Simulation summary

r2SCAN+SOC gives the neutral N vacancy (next to 3 Mg, 2 Nb and 1 Zr) in Mg4ZrNb3N8 in R-3m, no. 166 (32-atom supercell) a density of states within about 0.4 eV of the Fermi level of 0.282 states/eV per atom.

SevenNet-0+D3(BJ) (machine-learned potential) predicts that Sb incorporated on the S sublattice (site 5 of 6) in anorpiment (As2S3) in P-1, no. 2 (1 out of 24) has a substitution energy of 0.79 eV.

PBEsol+DMFT predicts that a slab cut parallel to the (11-20) plane of RuB (t ≈ 7 Å, outermost Ru atoms replaced with Os) has a largest lasting moment of a d shell in the paramagnet of 0.099 μB, a largest instantaneous moment of a d shell of 1.510 μB and a mass enhancement of the quasiparticles of 1.063.

MACE-MPA-0+D3(BJ) (machine-learned potential) gives MgV2Cl6 in C2/m, no. 12 (remark: not the ground state) a formation energy of -1.56 eV per atom.

MACE-MPA-0 (machine-learned potential) predicts that Cd substituting for Pd in Be12Pd in I4/mmm (1 in 4) has a substitution energy of 2.75 eV.

r2SCAN+SOC gives Ta incorporated on the Zr sublattice (7-fold site) in Zr3CoSi3 in C2/m, no. 12 (1 out of 18) a substitution energy of 1.15 eV.

r2SCAN meta-GGA gives the (100) surface of RbPO3 in P21/c (11.9 Å film) an electron affinity of 0.71 eV.

rev-vdW-DF2 predicts that Zn incorporated on the Al sublattice (site 3 of 3) in Y2RhAl8 in P4/mmm, no. 123 (with 3.12% zinc) has a density of states within about 0.4 eV of the Fermi level of 0.298 states/eV per atom.

DSH predicts that Y3ScO6 in Cmc21 has a calculated widest gap near the Fermi level of 6.842 eV and a calculated gap between filled and empty levels of 6.842 eV.

r2SCAN meta-GGA gives BaCd2 in Imma, no. 74 a volume of 31.8 Å³ per atom.

r2SCAN meta-GGA predicts that Zn incorporated on the Cd sublattice in MgCd2O3 in Cmc21, no. 36 (1 out of 12) (remark: doubtful: it includes the strain energy of another functional's geometry) has a substitution energy of -0.78 eV.

DFT (PBEsol) predicts that V substituting for Pd in pyrite-type PdN2 in Pa-3 (1 in 16) (remark: doubtful) has a substitution energy of -1.17 eV.

r2SCAN meta-GGA gives Ti7Co6 in R-3m, no. 166 a lattice constant a of 4.909 Å and a lattice constant c of 24.60 Å.

r2SCAN meta-GGA predicts that a (100)-oriented surface of Cs2TiBr5I in I4mm, no. 107 (thickness t = 11.5 Å) has an electron affinity of 4.82 eV.

r2SCAN+D3(BJ)-ATM predicts that a neutral Sr vacancy in Sr3GeO5 in P-43m (36-atom cell) has a net spin moment of the cell of 2 μB and a largest spin moment on one atom of 0.889 μB.

HISS gives the (10-11) surface of Ta3Mo4 in R-3m (11.4 Å film) a density of states within about 0.2 eV of the Fermi level of 0.494 states/eV per atom.